[HISS] complex of one oxygen vacancy and 2 hydrogen atoms near the a-Al₂O₃/a-SiO₂ interface, 0.5 Å into the amorphous SiO2 from interface 1 (remark: one site in one model; a metastable level in HSE06; the passivant doesn't stay bonded at the defect; a nearby site is lower; a lower state of another sort isn't counted; the same calculation in HSE06 missed its lab check): Fermi level above the amorphous Al₂O₃ VBM at which charge states +1 and 0 have equal formation energy = 1.48 eV
[HSE06] interstitial O near the amorphous Al₂O₃/β-Ga₂O₃(2̄01) interface, 0.7 Å into the β-Ga2O3 from interface 1, bonded to 1 Al + 1 Ga + 1 O at charge +1, bonded to 3 Al at charge -2 (remark: one site in one model; a metastable level; the defect moves or rebonds away from this site; its depth differs with its charge; this method missed its lab check): Fermi level above the amorphous Al₂O₃ VBM at which charge states -1 and -2 have equal formation energy = 2.17 eV, E_CBM(a-Al₂O₃) − ε(-1/-2) = 3.27 eV